With transition-state theory on r2SCAN+rVV10, we obtain for RuO4 adsorbed on a full inhibitor layer of pivalic acid (bound by tBuCOOH → C5H9O2* + ½ H2; 3.8 per nm²), less one molecule per cell, on Ru(0001) (clean surface) (1.57 nm² cell, gas at 10 Pa) (remark: not checked against measurements; the inhibitors move aside, over an unknown barrier; with estimated vibrations) a log10 of the equilibrium site occupancy (fraction of sites) by the intact molecule at 250 °C, neglecting reactions of 0.0.
With rev-vdW-DF2//r2SCAN+rVV10, we obtain for the etch step (*Si)GeCl3 + *Si-Cl → *Si-*Si + GeCl4(g), where the two that stay were already bonded before the step (GeCl4 leaving, with a neighbour's Cl; once the site has reacted with 2 Cl2; Ge in place of the reacting Si atom) on Si(100)-(2×1) passivated with one Cl per dimer atom (two per dimer) (1.18 nm² cell) (remark: r2SCAN+rVV10 missed its lab check on barriers; includes the strain of a crowded layer) an Ea (relative to an intermediate) of 0.16 eV, a reverse barrier from an intermediate of 0.36 eV and a max_(i<j) (Ej − Ei) along the reaction path, including desorption of 0.35 eV.
Calculations on a Zn atom (neighbours O at 1.93, 1.93 and 1.94 Å; nearest metal Zn at 2.88 Å; 1.83 Å from the defect) at an O vacancy (charge +1; the missing O was bonded to 4 Zn; nearest metals Zn at 1.8 Å, Zn at 2.1 Å, Zn at 2.3 Å, Zn at 2.5 Å and Zn at 3.4 Å) in amorphous ternary oxide containing gallium and zinc in a mole ratio of 1 to 5 with r2SCAN meta-GGA (remark: a learned potential made the glass; this form is never the stable one in HSE06) yield a s-channel spin population in the atom's projector augmented-wave sphere of 0.019 electrons, a p contribution to the atom's net spin in its projector augmented-wave (PAW) sphere of 0.025 electrons and a spin-up minus spin-down d occupation in the atom's PAW sphere of 0.015 electrons.
With r2SCAN ΔSCF, we obtain for an O atom (neighbours Ga at 1.83 Å (which has 4 O), Ga at 1.93 Å (5 O), Ga at 1.99 Å (5 O); 2.71 Å from the defect) at an O vacancy (charge +2; the missing O was bonded to 1 In and 2 Ga; nearest metals In at 2.0 Å, Ga at 2.7 Å, Ga at 3.0 Å, Ga at 3.2 Å and Ga at 3.7 Å) in a-InGaZnO4 (low density, 4.75 g/cc) (remark: not checked against measurements; a learned potential made the glass; includes a lasting rearrangement of the glass; without the cell's charged background, about 0.2 eV higher per unit of positive charge) an O 1s core-level shift (CLS) from the mean O binding energy in the pristine film of 0.21 eV.
With r2SCAN meta-GGA, we obtain for interstitial Na diffusion in GaAs (gallium arsenide) (path: the lowest for long-range travel, charge +1) (remark: this method missed its lab check) a volume of migration, defined as +∂Em/∂p of 5.5 Å^3, a strain derivative of the migration barrier for biaxial strain in the (001) plane (tensile positive) of -29 meV/%, a min. dE_m/dε over orientations (uniaxial stress ∥ [110], tensile ε > 0) of -43 meV/% and a largest (most positive) strain coefficient of the migration energy among orientations, under uniaxial tension along [110] of 15 meV/%.
With ωB97M-V//ωB97X-D3(BJ), we obtain for the gas-phase reaction e + SnCl2I → SnClI + Cl⁺ + 2e (remark: not checked against measurements) a thermochemical threshold Eth(0 K) of 15.00 eV.
With HSE06 ΔSCF on r2SCAN geometries, we obtain for interstitial N next to interstitial N in wurtzite GaN (space group P63mc) (charge 0, atom: N with 4 Ga at 1.86 to 2.03 Å, 2.5 Å from the defect) (remark: such values missed their lab check) a N 1s core-level binding energy shift from the defect-free crystal of -0.48 eV.
With ωB97M-V//PBE0-D3(BJ), we obtain for the gas-phase reaction [InH2(SH)]2 → 2 InH2(SH) (remark: not checked against measurements) an enthalpy of dissociation at 298 K of 137.5 kJ/mol, a Gibbs free energy of reaction at 298 K and 1 bar of 84 kJ/mol, a Gibbs free energy of reaction at 500 K and 1 bar of 46 kJ/mol and a Gibbs free energy of reaction at 700 K and 1 bar of 10 kJ/mol.
With RPBE on rescaled r2SCAN geometries, we obtain for a single Cl atom inserted into amorphous Ti35Si22N43 (mean over cells, without zero-point energy) (remark: not checked against measurements; the chain of hops may not join up in DFT; for H in metallic glasses such barriers are mostly above the measured ones; a learned potential made the glass) a permeability activation energy EΦ per atom referenced to Cl2(g) of 2.53 eV.
With ωB97M-V/SMD//B3LYP-D4 with 12 explicit outer waters plus a DLPNO-CCSD(T) correction found without them, we obtain for the aqueous equilibrium C6H20N4²⁺ ⇌ C6H19N4⁺ + H⁺ (ligand, in any protonation state: triethylenetetramine) (remark: the method's mean absolute error on like measurements is 1.0 log units) an acid ionization constant (pK_a) at 25 °C of 7.6.
Calculations on the gas-phase dissociative ionization e⁻ + GaMeF2 → GaF2⁺ + CH3 + 2 e⁻ with r2SCAN-D4//ωB97X-D3(BJ) (remark: not checked against measurements) yield a thermochemical threshold Eth(0 K) of 12.45 eV.
Calculations on a free-standing (001) film of 6 cation layers cut from polar orthorhombic (Pca21) Hf0.5Zr0.5O2 (polar axis c, Hf and Zr in alternate planes, with 1 HF taken up on each face per 26 Å² cell, faces named by its polarization as cut) with PBEsol on r2SCAN+rVV10 geometries (remark: not checked against measurements; the film left that phase as it relaxed, and what it became depends on the search; sensitive to the arrangement of H) yield a vacuum level difference between the polar faces (positive minus negative) of 0.00 eV.
With RPBE, we obtain for the Σ59 (553)[1-10] symmetric tilt grain boundary in fcc Au (remark: the same calculation in r2SCAN missed its lab check) a grain boundary energy of 0.278 J/m^2.
With DFT (PBEsol), we obtain for interstitial Cr diffusion in AlN (aluminum nitride) (path: the lowest for long-range travel within one plane, charge +3) (remark: a rival form or path lies close; the supercell may bias an open shell's anisotropy; not checked against measurements) a lowest principal value of the elastic dipole difference, saddle point minus orientation-averaged ground state (positive = expansive) of -3.5 eV, an intermediate principal component of the activation elastic dipole, saddle point minus orientation-averaged ground state (positive if it expands the crystal) of 8.3 eV and a highest principal value of the activation elastic dipole tensor (saddle point minus orientation-averaged ground state, positive for expansion) of 11.1 eV.
Calculations on an H atom (neighbours In at 1.71 Å (which has 3 O), In at 2.39 Å (5 O); nearest O at 2.37 and 2.43 Å) at an O vacancy holding two H (charge 0; as two H on metals; the missing O was bonded to 3 In and 1 Ga; nearest metals Ga at 1.9 Å, In at 2.3 Å, In at 2.3 Å, In at 2.4 Å and In at 3.5 Å) in amorphous oxide with a metal composition of In:Ga:Zn = 5:1:3 with LAK on r2SCAN geometries (remark: such values missed their lab check, which had only other elements; a learned potential made the glass) yield a C_Q(²H) of 0.062 MHz and a quadrupole asymmetry parameter η of 0.28.
With r2SCAN + T-matrix, we obtain for Ge substituting for Be in wurtzite beryllium oxide (space group P63mc, #186) (neutral) (remark: not checked against measurements) a frequency of resonant phonon scattering of 2.9 THz.